Task: estimate the PBE result for alpha-CsPbI3 (space group Pm-3m, No. 221).
Answer: calculated band gap 1.49 eV

Q: What does r2SCAN give for orthorhombic W5Mo2 (space group Fmmm, No. 69) (+3.6% uniaxial strain along [010])?
A: The density of states within about 0.2 eV of the Fermi level is 0.474 states/eV per atom, the energy relative to the unstrained cell is 23.03 meV/atom and the uniaxial stress, positive in tension is 12.88 GPa.

Task: estimate the PBE result for Co2AgPd (space group P2/m) (no spin).
Answer: density of states within about 0.4 eV of the Fermi level 2.087 states/eV per atom

Q: What does r2SCAN give for hexagonal CsVBr3 (space group P6_3/mmc, No. 194) (remark: not the ground state)?
A: The lowest optical phonon at the zone centre (negative if imaginary) is 33.25 cm⁻¹.